Q: What does r2SCAN + a Boltzmann size-effect model give for CaPt5 (P6/mmm) (averaged over orientations, single crystal with fully diffuse surfaces) (remark: not checked against measurements; its bulk resistivity comes from a calculation that missed its lab check)?
A: The thin-film resistivity at 295 K and 5 nm thickness is 30.9 uOhm cm, the thin-film resistivity at 295 K and 10 nm thickness is 24.5 uOhm cm, the thin-film resistivity at 295 K and 20 nm thickness is 21.2 uOhm cm and the thin-film resistivity at 295 K and 50 nm thickness is 19.3 uOhm cm.

Q: What does r2SCAN + a Boltzmann size-effect model give for LiRhIn2 (Fm-3m, cubic) ((111) top surface, current in that plane and perpendicular to [10-1], single crystal with fully diffuse surfaces) (remark: not checked against measurements; its bulk resistivity comes from a calculation that missed its lab check)?
A: The thin-film resistivity at 295 K and 5 nm thickness is 18.5 uOhm cm, the thin-film resistivity at 295 K and 10 nm thickness is 13.4 uOhm cm and the thin-film resistivity at 295 K and 20 nm thickness is 10.8 uOhm cm.